First-principles data

| formula | symmetry | case | functional | remark | result |
|---|---|---|---|---|---|
| Fe3Te8 (iron telluride) | R-3, No. 148 | - | PBEsol+DMFT | - | highest long-lived on-site d-electron moment in the paramagnetic (PM) phase 1.062 Bohr magnetons; largest instantaneous d-shell moment m_inst 1.915 Bohr magnetons |
| Bi2Te3 (bismuth(III) telluride) | - | 2D slab | BLYP | - | valence band maximum below the vacuum level 4.99 eV |
| MgHg2ZnTe4 | R3m | neutral Hg vacancy (site 2 of 2), 32-atom cell | DFT (r2SCAN) | - | mean outward NN displacement Δr around the defect -0.251 Å; maximum displacement of a host atom from its unrelaxed position 0.262 Å |
| MgPtAgGa | F-43m | - | DFT (PBEsol) | - | cell volume per atom 15.6 Å3/atom |
| (110) MgCu2SiS2Se2 surface | Fmm2, No. 42 | 8.3 Å thick film | hybrid DFT (HSE06) | - | conduction band minimum below the vacuum level 4.26 eV |
| (100) beta-RbCrCl3 surface | C2/m, No. 12 | 6.0 Å thick film | MACE-MPA-0 (machine-learned potential) | not the ground state | surface formation energy 0.12 J/m2 |
| Au3Al2 intermetallic | Pnma, No. 62 | (100) slab, 6.0 Å thick film | HSEsol | - | average DOS within approximately ±0.2 eV of the Fermi level 0.340 states/eV per atom |
| LaScP (lanthanum scandium phosphide) | I4/mmm, No. 139 | - | hybrid DFT (HSE06) | - | second-order elastic constant C33 136.0 GPa; second-order elastic constant C44 33.46 GPa; Poisson's ratio (Hill) 0.273 |
| Ba2SbSnP | P21/m | (100) surface, 22.1 Å film | N12-SX | - | conduction band minimum below the vacuum level 2.25 eV |
| Rb4AuBr3 (rubidium gold bromide) | Cmmm, No. 65 | neutral vacancy on the Br sublattice (V_Br) (site 1 of 2), 32-site supercell | hybrid DFT (HSE06) | - | mean outward NN displacement Δr around the defect 0.032 Å; maximum displacement of a host atom from its unrelaxed position 0.037 Å |
| Zr2Pd4ZnAl | P-3m1 | (10-10) surface, 11.1 Å film | DFT (PBEsol) | - | WF 3.91 eV |
| TiW3N4 (titanium tungsten nitride) | Imm2, No. 44 | neutral vacancy on the N sublattice (V_N) (next to 2 Ti and 4 W), 32-site supercell, all Δμ = 0 relative to the elemental phases | PET-OMat-S (machine-learned potential) | - | ΔEf 1.98 eV |
| PbO (lead monoxide) | P212121, No. 19 | (001) slab, 13.0 Å thick film | DFT (r2SCAN) | - | surface formation energy 0.29 J/m2 |
| Hf2ZrN4 (hafnium zirconium nitride) | Cmcm, No. 63 | neutral vacancy on the N sublattice (V_N) (next to 3 Hf and 2 Zr), 42-site supercell, all Δμ = 0 relative to the elemental phases | DFT-LDA | doubtful: it includes the strain energy of another functional's geometry | ΔEf 3.76 eV |
| P2S7 | P-1 | neutral P vacancy (site 1 of 2), 36-atom cell, P-rich | vdW-DF-C09 | - | ΔEf 1.71 eV |
| Hf3Ti5C2N4 | P1 | - | PET-OMAD-S (machine-learned potential) | - | polycrystalline transverse sound velocity 3.655 km/s; ΘD (elastic) 531.4 K |